First-principles data

crystal, symmetry, case, theory, Voronoi spin population of the atom [electrons]
monoclinic hafnium oxide, "P2₁/c, monoclinic", "C_O–Ca_Hf center, charge -1, spin 1/2, on the O site with 3 Hf at a mean 2.08 Å, about C1 symmetry, nucleus: O with 3 Hf at 2.05 to 2.09 Å, 2.76 Å from the atom with the most spin", r²SCAN on HSE06 geometries, 0.031
4H-silicon carbide, -, "P_Si–Ti_Si center, 4H polytype, charge 0, spin 1/2, on the quasi-cubic site of Si and the quasi-cubic site of Si, about C1 symmetry, nucleus: Si with 4 C at 1.85 to 1.91 Å, 3.17 Å from the atom with the most spin", r²SCAN on HSE06 geometries, 0.015